Computed values

## orthorhombic Cs2RbI3 (cesium rubidium iodide) (space group Immm, #71), (100) face, 10.6 Å thick
HSE06 hybrid DFT results
ionization energy: 5.84 eV

## H3OBr, neutral Br vacancy in a sheet, 35-atom cell
GGA-PBEsol results
remark: doubtful
ionization energy: 4.23 eV